Relaxed structures from a DFT study of these cases:
- bis(ethylcyclopentadienyl)ruthenium adsorbed on a full inhibitor layer of (dimethylamino)trimethylsilane (bound by SiMe3(NMe2) → SiC4H12N* + CH3*; 1.1 per nm²) on bare WC(0001), ending in W
- the reaction Ru(EtCp)2 → C14H17Ru* + H* (by C-H scission; Ru(EtCp)2 = bis(ethylcyclopentadienyl)ruthenium) at a full inhibitor layer of (dimethylamino)trimethylsilane (bound by SiMe3(NMe2) → SiC4H12N* + CH3*; 1.1 per nm²) on bare WC(0001), ending in W

They can include metastable forms and reference structures, such as a clean host or a free molecule. Learned potentials proposed many of the starting structures, and made any amorphous part.

A slab (C55H33NRuSiW48), relaxed in r2SCAN+rVV10 with the first 36 atoms held:
139
Lattice="10.0706 0 0 -5.0353 8.7213 0 0 0 30" pbc="T T F"
W 0 0 6
W 5.035 0 6
W 2.518 1.454 6
W 7.553 1.454 6
W 0 2.907 6
W 5.035 2.907 6
W -2.518 4.361 6
W 2.518 4.361 6
W 0 5.814 6
W 5.035 5.814 6
W -2.518 7.268 6
W 2.518 7.268 6
C 1.679 0 7.416
C 6.714 0 7.416
C -0.839 1.454 7.416
C 4.196 1.454 7.416
C 1.679 2.907 7.416
C 6.714 2.907 7.416
C -0.839 4.361 7.416
C 4.196 4.361 7.416
C -3.357 5.814 7.416
C 1.679 5.814 7.416
C -0.839 7.268 7.416
C 4.196 7.268 7.416
W 0 0 8.833
W 5.035 0 8.833
W 2.518 1.454 8.833
W 7.553 1.454 8.833
W 0 2.907 8.833
W 5.035 2.907 8.833
W -2.518 4.361 8.833
W 2.518 4.361 8.833
W 0 5.814 8.833
W 5.035 5.814 8.833
W -2.518 7.268 8.833
W 2.518 7.268 8.833
C 6.715 0.002 10.259
C 4.199 1.456 10.256
C 9.228 1.453 10.253
C 1.68 2.909 10.253
C 6.711 2.909 10.261
C -0.841 4.362 10.253
C 4.2 4.36 10.262
C 1.681 5.814 10.253
C 6.713 5.813 10.259
C -0.84 7.27 10.253
C 4.197 7.265 10.256
C -3.357 8.72 10.253
W 5.035 0.003 11.668
W 2.517 1.455 11.662
W 7.55 1.456 11.673
W 0 2.907 11.66
W 5.036 2.909 11.682
W 2.524 4.361 11.671
W 7.55 4.362 11.675
W 0.003 5.818 11.662
W 5.036 5.811 11.677
W -2.521 7.267 11.667
W 2.521 7.265 11.669
W 5.033 8.718 11.666
C 9.229 1.447 13.1
C 4.192 1.457 13.104
C 1.675 2.908 13.096
C 6.7 2.906 13.13
C -0.819 4.362 13.083
C 4.206 4.369 13.141
C 1.677 5.812 13.1
C 6.698 5.813 13.129
C -0.841 7.265 13.098
C 4.202 7.254 13.112
C -3.361 8.72 13.094
C 1.679 8.719 13.113
W 0.007 0.011 14.442
W 2.51 1.447 14.439
W -0.002 2.902 14.443
W 2.485 4.363 14.449
W -0.006 5.793 14.445
W -2.493 7.288 14.448
W 7.57 1.454 14.475
W 5.007 2.898 14.521
W -2.483 4.355 14.46
W 5.034 5.846 14.549
W 2.52 7.254 14.465
W -0.03 8.718 14.465
C 1.657 8.719 16.068
H 2.124 7.805 16.529
H 0.617 8.718 16.515
H 7.214 0.853 16.576
H 4.418 2.196 16.582
Si 6.02 4.291 16.566
N 5.226 5.89 16.856
H -2.938 6.836 16.905
H -4.327 7.914 17.13
C 4.951 2.893 17.273
H 3.275 5.222 17.279
H -1.724 4.927 17.407
C -3.934 6.922 17.366
H 3.569 6.931 17.597
H 2.005 1.596 17.722
C 7.531 4.273 17.711
C 4.007 5.932 17.66
H 7.912 3.255 17.765
H 9.209 0.325 17.908
H 5.612 2.257 17.869
H 4.154 3.287 17.907
H 0.297 6.621 18.028
H 1.556 4.493 18.194
H -0.654 2.011 18.26
H -3.804 6.84 18.453
C 9.391 1.026 18.734
C 1.913 1.093 18.678
H 7.184 4.579 18.708
H 4.228 5.723 18.715
H -0.074 4.282 18.764
C 0.873 4.773 19.001
C 0.664 6.287 19.004
H 1.596 6.817 19.218
H 4.037 0.725 19.289
C 0.673 0.759 19.313
H 7.292 1.175 19.258
C 2.983 0.629 19.502
C 8.247 0.935 19.732
H -0.069 6.583 19.758
H 3.125 8.648 20.143
H 3.608 4.348 20.17
C 1.371 4.215 20.296
C 0.991 0.08 20.535
H 8.398 1.624 20.566
Ru 1.796 2.109 20.587
C 2.413 0.006 20.653
C 2.731 4.063 20.729
H -4.756 8.412 21.247
H -0.537 3.703 21.339
C 0.543 3.715 21.352
H -2.077 8.276 21.467
C 2.734 3.466 22.026
C 1.378 3.248 22.412
H 3.607 3.231 22.615
H 1.044 2.822 23.344

A slab (C55H33NRuSiW48), relaxed in r2SCAN+rVV10 with the first 36 atoms held:
139
Lattice="10.0706 0 0 -5.0353 8.7213 0 0 0 30" pbc="T T F"
W 0 0 6
W 5.035 0 6
W 2.518 1.454 6
W 7.553 1.454 6
W 0 2.907 6
W 5.035 2.907 6
W -2.518 4.361 6
W 2.518 4.361 6
W 0 5.814 6
W 5.035 5.814 6
W -2.518 7.268 6
W 2.518 7.268 6
C 1.679 0 7.416
C 6.714 0 7.416
C -0.839 1.454 7.416
C 4.196 1.454 7.416
C 1.679 2.907 7.416
C 6.714 2.907 7.416
C -0.839 4.361 7.416
C 4.196 4.361 7.416
C -3.357 5.814 7.416
C 1.679 5.814 7.416
C -0.839 7.268 7.416
C 4.196 7.268 7.416
W 0 0 8.833
W 5.035 0 8.833
W 2.518 1.454 8.833
W 7.553 1.454 8.833
W 0 2.907 8.833
W 5.035 2.907 8.833
W -2.518 4.361 8.833
W 2.518 4.361 8.833
W 0 5.814 8.833
W 5.035 5.814 8.833
W -2.518 7.268 8.833
W 2.518 7.268 8.833
C 6.714 0.002 10.258
C 4.198 1.456 10.257
C 9.228 1.452 10.253
C 1.68 2.909 10.252
C 6.712 2.909 10.261
C -0.842 4.362 10.253
C 4.2 4.359 10.262
C 1.681 5.814 10.253
C 6.712 5.812 10.259
C -0.84 7.27 10.253
C 4.197 7.265 10.256
C -3.357 8.72 10.253
W 5.035 0.004 11.668
W 2.517 1.455 11.662
W 7.55 1.456 11.673
W 0 2.906 11.659
W 5.036 2.909 11.683
W 2.523 4.361 11.67
W 7.549 4.362 11.676
W 0.002 5.818 11.661
W 5.036 5.811 11.677
W -2.522 7.267 11.668
W 2.52 7.265 11.668
W 5.033 8.717 11.665
C 9.229 1.444 13.099
C 4.191 1.458 13.108
C 1.675 2.908 13.093
C 6.699 2.907 13.131
C -0.817 4.362 13.083
C 4.206 4.366 13.143
C 1.674 5.813 13.098
C 6.693 5.815 13.131
C -0.841 7.267 13.097
C 4.201 7.253 13.112
C -3.362 8.72 13.095
C 1.679 8.719 13.111
W 0.005 0.007 14.444
W 2.508 1.449 14.442
W -0.005 2.903 14.44
W 2.481 4.36 14.445
W -0.008 5.794 14.446
W -2.494 7.292 14.448
W 7.573 1.456 14.473
W 5.009 2.897 14.528
W -2.483 4.36 14.46
W 2.518 7.254 14.462
W -0.031 8.716 14.465
W 5.021 5.841 14.552
C 1.665 8.717 16.063
H 2.129 7.798 16.518
H 0.625 8.72 16.508
H 7.228 0.841 16.578
H 4.457 2.173 16.584
Si 6.055 4.304 16.576
N 5.121 5.838 16.859
H -3.17 6.994 17.011
H 3.215 4.969 17.199
H 5.391 7.896 17.244
C 5.047 2.843 17.253
H -0.359 2.318 17.369
H 2.294 2.547 17.383
C 5.895 6.942 17.443
C 3.875 5.733 17.614
H 3.351 6.69 17.56
H -1.896 5.162 17.678
H 5.755 2.189 17.768
H 7.981 3.424 17.901
C 7.449 4.373 17.852
H 4.316 3.217 17.973
H 0.145 5.449 17.961
C 0.302 1.888 18.112
C 1.721 1.999 18.117
H -0.576 7.791 18.257
H 5.994 6.822 18.531
H 1.485 6.373 18.585
H 4.078 5.509 18.671
H 6.959 4.544 18.821
C 0.496 5.991 18.846
H 3.31 8.487 18.864
C -0.442 7.162 19.141
C -0.101 1.079 19.224
C 2.219 1.269 19.239
H 7.877 1.421 19.202
H -1.432 6.809 19.44
C 8.57 0.629 19.508
H 3.256 1.159 19.52
C 1.097 0.7 19.92
Ru 0.915 2.868 19.959
C 0.64 5.054 20.01
H -0.055 7.782 19.954
H 2.841 5.05 20.392
H -1.471 4.465 20.478
C -0.422 4.409 20.727
C 1.858 4.711 20.68
H 1.145 0.092 20.812
C 8.31 0.244 20.959
H 2.238 8.658 21.1
H 3.908 8.13 21.267
H 8.517 1.085 21.623
C 0.14 3.684 21.823
C 1.556 3.867 21.791
H 2.268 3.446 22.485
H -0.408 3.104 22.551

A slab (C41H15NSiW48), relaxed in r2SCAN+rVV10 with the first 36 atoms held:
106
Lattice="10.0706 0 0 -5.0353 8.7213 0 0 0 27.5" pbc="T T F"
W 0 0 6
W 5.035 0 6
W 2.518 1.454 6
W 7.553 1.454 6
W 0 2.907 6
W 5.035 2.907 6
W -2.518 4.361 6
W 2.518 4.361 6
W 0 5.814 6
W 5.035 5.814 6
W -2.518 7.268 6
W 2.518 7.268 6
C 1.679 0 7.416
C 6.714 0 7.416
C -0.839 1.454 7.416
C 4.196 1.454 7.416
C 1.679 2.907 7.416
C 6.714 2.907 7.416
C -0.839 4.361 7.416
C 4.196 4.361 7.416
C -3.357 5.814 7.416
C 1.679 5.814 7.416
C -0.839 7.268 7.416
C 4.196 7.268 7.416
W 0 0 8.833
W 5.035 0 8.833
W 2.518 1.454 8.833
W 7.553 1.454 8.833
W 0 2.907 8.833
W 5.035 2.907 8.833
W -2.518 4.361 8.833
W 2.518 4.361 8.833
W 0 5.814 8.833
W 5.035 5.814 8.833
W -2.518 7.268 8.833
W 2.518 7.268 8.833
C 6.716 0.001 10.258
C 4.198 1.456 10.254
C 9.229 1.453 10.254
C 1.678 2.909 10.252
C 6.714 2.909 10.26
C -0.842 4.362 10.256
C 4.199 4.361 10.26
C 1.68 5.814 10.253
C 6.713 5.812 10.261
C -0.84 7.269 10.253
C 4.197 7.265 10.257
C -3.357 8.72 10.253
W 5.035 0.001 11.664
W 2.516 1.454 11.66
W 7.553 1.458 11.672
W -0.003 2.908 11.663
W 5.039 2.91 11.678
W -2.52 4.363 11.679
W 2.522 4.363 11.668
W 0 5.817 11.663
W 5.037 5.811 11.679
W -2.521 7.265 11.67
W 2.522 7.265 11.669
W 5.034 8.718 11.666
C 1.675 0 13.096
C 4.186 1.444 13.088
C 9.231 1.446 13.101
C 1.676 2.907 13.094
C 6.718 2.917 13.13
C -0.837 4.362 13.099
C 4.203 4.377 13.133
C 1.676 5.812 13.097
C 6.701 5.808 13.141
C -0.84 7.267 13.098
C 4.204 7.254 13.115
C 1.682 8.719 13.109
W 0.006 0.007 14.442
W 2.525 1.454 14.441
W 0.009 2.898 14.442
W 2.485 4.358 14.448
W 0.001 5.798 14.44
W -2.497 7.291 14.445
W 5.006 0.006 14.465
W 7.566 1.447 14.474
W 5.013 2.897 14.468
W -2.489 4.363 14.513
W 2.519 7.252 14.464
W 5.025 5.842 14.561
C 1.657 8.713 16.062
H 2.127 7.79 16.505
H 0.62 8.713 16.515
H 7.225 0.836 16.574
Si 5.902 4.222 16.582
H -1.541 4.481 16.614
N 5.12 5.83 16.897
H -3.144 6.929 17.033
H 3.179 5.035 17.203
C -2.404 4.279 17.282
H 5.453 7.866 17.318
C 5.933 6.895 17.49
H 3.995 2.854 17.599
C 3.857 5.766 17.644
H 3.37 6.743 17.605
H 5.542 2.012 17.7
H 7.872 3.305 17.731
C 5.062 2.989 17.761
H -2.352 5.063 18.043
H 6.049 6.742 18.573
H 4.038 5.509 18.696
H 5.227 3.38 18.773

A slab (C55H33NRuSiW48), relaxed in r2SCAN+rVV10 with the first 36 atoms held:
139
Lattice="10.0706 0 0 -5.0353 8.7213 0 0 0 30" pbc="T T F"
W 0 0 6
W 5.035 0 6
W 2.518 1.454 6
W 7.553 1.454 6
W 0 2.907 6
W 5.035 2.907 6
W -2.518 4.361 6
W 2.518 4.361 6
W 0 5.814 6
W 5.035 5.814 6
W -2.518 7.268 6
W 2.518 7.268 6
C 1.679 0 7.416
C 6.714 0 7.416
C -0.839 1.454 7.416
C 4.196 1.454 7.416
C 1.679 2.907 7.416
C 6.714 2.907 7.416
C -0.839 4.361 7.416
C 4.196 4.361 7.416
C -3.357 5.814 7.416
C 1.679 5.814 7.416
C -0.839 7.268 7.416
C 4.196 7.268 7.416
W 0 0 8.833
W 5.035 0 8.833
W 2.518 1.454 8.833
W 7.553 1.454 8.833
W 0 2.907 8.833
W 5.035 2.907 8.833
W -2.518 4.361 8.833
W 2.518 4.361 8.833
W 0 5.814 8.833
W 5.035 5.814 8.833
W -2.518 7.268 8.833
W 2.518 7.268 8.833
C 1.68 0 10.255
C 6.715 0 10.255
C -0.839 1.453 10.256
C 4.194 1.453 10.253
C 1.677 2.909 10.258
C 6.713 2.908 10.256
C -0.838 4.359 10.258
C 4.198 4.362 10.257
C -3.356 5.811 10.258
C 1.68 5.814 10.254
C -0.842 7.268 10.252
C 4.198 7.27 10.256
W 0.002 0.001 11.67
W 2.514 1.451 11.668
W 7.555 1.458 11.667
W -0.001 2.91 11.673
W 5.036 2.907 11.671
W -2.515 4.362 11.673
W 2.521 4.36 11.668
W -0.001 5.817 11.666
W 5.04 5.816 11.671
W -2.522 7.266 11.668
W 2.523 7.267 11.668
W -0.004 8.719 11.662
C 4.169 1.434 13.091
C 9.228 1.451 13.106
C 1.671 2.905 13.124
C 6.718 2.917 13.11
C -0.834 4.355 13.102
C 4.211 4.39 13.106
C 1.681 5.814 13.095
C 6.711 5.799 13.128
C -0.851 7.263 13.093
C 4.213 7.271 13.116
C -3.352 8.72 13.108
C 1.674 8.719 13.099
W 5.013 2.911 14.441
W 2.535 4.389 14.438
W 0.001 5.809 14.44
W -0.007 0.023 14.455
W 2.542 1.437 14.478
W 7.54 1.442 14.451
W 0.024 2.843 14.537
W -2.486 4.331 14.498
W 5.048 5.843 14.536
W -2.498 7.263 14.451
W 2.528 7.271 14.46
W -0.036 8.718 14.46
H 0.849 4.366 15.453
C 1.627 8.706 16.056
H 7.117 0.882 16.545
C 0.593 1.89 16.483
H -1.513 4.308 16.46
H 2.119 7.823 16.545
H 0.573 8.688 16.484
Si 5.858 4.146 16.551
H 2.832 2.261 16.664
H -2.69 6.562 16.658
N 5.372 5.892 16.786
H -3.924 7.827 16.945
C 1.938 1.765 17.06
C 7.667 4.127 17.107
C -3.635 6.808 17.181
H 3.388 5.494 17.317
H 8.777 1.094 17.408
C -0.22 1.18 17.459
H 7.866 3.145 17.536
H 3.897 7.175 17.541
C 4.211 6.132 17.64
H 5.394 2.162 17.941
H -2.315 4.883 17.888
C 5.107 3.213 18.016
H 4.019 3.269 18.07
H -0.122 5.533 18.205
C 1.936 0.964 18.256
H -3.419 6.739 18.258
H -1.455 8.37 18.342
C 0.571 0.645 18.523
Ru 0.779 2.761 18.632
H 4.454 5.932 18.694
H 5.53 3.617 18.945
C 3.132 0.428 18.977
C 0.211 4.858 18.981
H 2.423 5.179 18.997
H 3.888 1.209 19.062
H 0.206 0.046 19.346
C 1.564 4.664 19.388
H -1.679 3.899 19.735
C -0.605 3.996 19.779
H -2.902 7.742 20.309
C 1.584 3.685 20.426
C -2.198 8.576 20.356
C 0.237 3.265 20.675
H -1.284 8.206 20.824
H 2.464 3.318 20.936
H 2.404 0.617 21.007
H 8.948 1.802 21.393
C -0.229 2.329 21.742
H 0.534 1.566 21.92
H -1.319 3.811 22.894
C -0.538 3.065 23.047
H 0.348 3.585 23.417
H -0.874 2.372 23.82

A slab (C55H33NRuSiW48), relaxed in r2SCAN+rVV10 with the first 36 atoms held:
139
Lattice="10.0706 0 0 -5.0353 8.7213 0 0 0 30" pbc="T T F"
W 0 0 6
W 5.035 0 6
W 2.518 1.454 6
W 7.553 1.454 6
W 0 2.907 6
W 5.035 2.907 6
W -2.518 4.361 6
W 2.518 4.361 6
W 0 5.814 6
W 5.035 5.814 6
W -2.518 7.268 6
W 2.518 7.268 6
C 1.679 0 7.416
C 6.714 0 7.416
C -0.839 1.454 7.416
C 4.196 1.454 7.416
C 1.679 2.907 7.416
C 6.714 2.907 7.416
C -0.839 4.361 7.416
C 4.196 4.361 7.416
C -3.357 5.814 7.416
C 1.679 5.814 7.416
C -0.839 7.268 7.416
C 4.196 7.268 7.416
W 0 0 8.833
W 5.035 0 8.833
W 2.518 1.454 8.833
W 7.553 1.454 8.833
W 0 2.907 8.833
W 5.035 2.907 8.833
W -2.518 4.361 8.833
W 2.518 4.361 8.833
W 0 5.814 8.833
W 5.035 5.814 8.833
W -2.518 7.268 8.833
W 2.518 7.268 8.833
C 1.68 0 10.256
C 6.715 0 10.255
C -0.839 1.453 10.256
C 4.194 1.453 10.254
C 1.677 2.909 10.258
C 6.713 2.908 10.256
C -0.838 4.359 10.258
C 4.198 4.362 10.257
C -3.356 5.812 10.258
C 1.68 5.814 10.254
C -0.842 7.268 10.252
C 4.198 7.27 10.256
W 0.002 0.001 11.67
W 2.514 1.451 11.668
W 7.555 1.458 11.667
W -0.001 2.91 11.673
W 5.036 2.907 11.671
W -2.515 4.363 11.673
W 2.521 4.36 11.668
W -0.001 5.817 11.666
W 5.04 5.816 11.671
W -2.523 7.266 11.669
W 2.523 7.267 11.668
W -0.004 8.719 11.662
C 1.683 -0.001 13.108
C 4.169 1.434 13.091
C 9.228 1.452 13.105
C 1.671 2.906 13.124
C 6.718 2.918 13.11
C -0.833 4.355 13.102
C 4.212 4.39 13.106
C 1.68 5.815 13.095
C 6.71 5.799 13.128
C -0.851 7.263 13.093
C 4.212 7.271 13.115
C 1.674 8.719 13.098
W 5.013 2.913 14.441
W 2.537 4.39 14.438
W 0.002 5.81 14.439
W -0.007 0.024 14.455
W 2.542 1.437 14.479
W 7.539 1.442 14.451
W 0.025 2.843 14.537
W -2.487 4.332 14.498
W 5.045 5.843 14.536
W -2.496 7.265 14.452
W 2.527 7.272 14.46
W -0.037 8.717 14.461
H 0.851 4.365 15.452
C 1.627 8.708 16.056
H -1.506 4.304 16.438
H 7.117 0.885 16.544
C 0.588 1.894 16.485
H 2.121 7.825 16.545
H 0.574 8.688 16.486
Si 5.863 4.15 16.553
H -2.695 6.574 16.646
H 2.825 2.276 16.668
N 5.37 5.894 16.787
H -3.934 7.832 16.941
C 1.933 1.774 17.062
C 7.677 4.139 17.095
C -3.639 6.815 17.175
H 3.389 5.489 17.335
H 8.775 1.084 17.403
C -0.223 1.177 17.456
H 7.877 3.163 17.538
H 3.892 7.175 17.537
C 4.212 6.135 17.645
H 5.407 2.166 17.948
H -2.288 4.909 17.86
C 5.12 3.217 18.022
H 4.033 3.272 18.079
H -0.002 5.572 18.222
C 1.934 0.969 18.255
H -3.414 6.746 18.25
H -1.443 8.392 18.347
C 0.571 0.641 18.517
Ru 0.77 2.758 18.641
H 4.463 5.949 18.7
H 5.545 3.621 18.95
C 3.13 0.441 18.983
C 0.278 4.874 19
H 3.876 1.23 19.079
H 2.504 5.089 19.099
H 0.213 0.028 19.333
C 1.607 4.612 19.45
H -1.676 4.003 19.673
C -0.603 4.044 19.761
H -2.894 7.731 20.297
H 8.396 1.223 20.354
C -2.208 8.579 20.357
C 1.542 3.622 20.475
C 0.17 3.265 20.677
H -1.293 8.226 20.835
H 2.371 0.609 21.005
H 2.386 3.21 21.011
C 8.356 1.703 21.334
H 7.578 2.469 21.297
C -0.36 2.305 21.695
H 0.374 1.507 21.843
H 8.051 0.96 22.072
H -0.44 2.823 22.659
